Calculated properties

1. triclinic MgFe2NbO6 (P1): DFT-HSE06 size of the largest magnetic moment inside any iron atomic sphere 3.93 μB, size of the largest magnetic moment inside any oxygen atomic sphere 0.11 μB
2. orthorhombic LaAgIn2 (Cmcm): DFT-r2SCAN (remark: metallic, and in good metals electrons carry most of the heat) B/G ratio 2.07, speed of sound (longitudinal) 3.67 km/s, speed of sound (transverse waves) 1.99 km/s, Debye sound velocity vD 2.22 km/s, θ_Debye 226 K, κph,min 0.50 W/m·K
3. monoclinic Tl3Mn2PaS6 (C2/m): DFT-r2SCAN dNN(Mn–S) 2.62 Å, dNN(Pa–S) 2.65 Å, dNN(Tl–S) 3.19 Å
4. BaLaCuO2(BO3) (P4bm): DFT-r2SCAN barium electric field gradient (Vzz) 7.54 ×10²¹ V/m², quadrupole asymmetry parameter for barium 0.00, absolute value of eQV_zz/h at the barium nucleus 43.0 MHz, highest Ba NQR frequency 21.5 MHz, lanthanum electric field gradient (Vzz) -0.42 ×10²¹ V/m², quadrupole asymmetry parameter for lanthanum 0.00
5. monoclinic AgNiF4 (P2_1/c): r2SCAN+U dNN(Ni–F) 1.96 Å, dNN(Ag–F) 2.04 Å
6. Na2FeInO4 (P2/m): r2SCAN+U shifted to the HSE06 gap direct absorption onset at α = 1 μm⁻¹ 3.72 eV, computed absorption onset relative to the band gap 0.50 eV, direct absorption onset at α = 10 μm⁻¹ 4.25 eV, direct-transition absorption coefficient α(589 nm) 0.00 per μm, theoretical maximum power conversion efficiency of a 0.5 μm thick solar cell from direct absorption 0.5 %
7. monoclinic KAu(IO3)4 (C2): DFT-r2SCAN 3p-projected electron count per K site in the occupied bands 6.0, normalized first moment of the occupied K 3p projected density of states about the VBM -10.87 eV, 5d-projected electron count per Au site in the occupied bands 8.8, normalized first moment of the occupied Au 5d projected density of states about the VBM -3.34 eV, 5p-projected electron count per I site in the occupied bands 2.3, normalized first moment of the occupied I 5p projected density of states about the VBM -4.84 eV
8. monoclinic C6H6N4S4 (C2/c): r2SCAN + spin-orbit coupling SOC-induced valence-band spin splitting 0.00 meV, α (VB spin splitting) 0.00 eV Å, conduction band spin-splitting energy 0.00 meV, k-linear conduction-band spin-splitting coefficient 0.00 eV Å